At the r2SCAN+rVV10 level, a short-circuited TaN(111)/Hf₀.₅Zr₀.₅O₂(001)/TaN(111) capacitor with a polar Pca2_1 film and Ta-terminated electrodes (8 cation planes thick, ordered alloy, rock-salt TaN strained to fit the film, abrupt single-domain model, polarization counted from cubic fluorite, with 1/2 O added and 1/2 H added for each outermost cation at its top interface, polarized away from the top interface, at the interface that the polarization points toward) (remark: not checked against measurements; an electrode reconstructed) shows an areal number density of film O to electrode Ta contacts of 10.1 per nm², a closest O(film)···Ta(electrode) contact of 2.01 Å, a mean contact distance d(O_film–Ta_electrode) of 2.14 Å, an areal number density of film Zr to electrode Ta contacts of 16.4 per nm², a closest Zr(film)···Ta(electrode) contact of 2.89 Å and a mean contact distance d(Zr_film–Ta_electrode) of 3.36 Å.

According to r2SCAN+rVV10, a TaN(111)/t-HfO₂(100)/TaN(111) capacitor (P42/nmc film, Ta-terminated electrodes) under short-circuit boundary conditions (8 cation planes thick, clamped to the polar phase's lattice, pseudocubic indices, fourfold axis in the plane along the polar phase's long axis, rock-salt TaN strained to fit the film, abrupt single-domain model, at the wider of its two interfaces) (remark: not checked against measurements; an electrode reconstructed; the film reconstructed here) has an areal number density of film O to electrode Ta contacts of 22.9 per nm², a closest O(film)···Ta(electrode) contact of 2.09 Å, a mean contact distance d(O_film–Ta_electrode) of 2.21 Å, an areal number density of film Hf to electrode Ta contacts of 30.6 per nm², a closest Hf(film)···Ta(electrode) contact of 2.86 Å and a mean contact distance d(Hf_film–Ta_electrode) of 3.43 Å.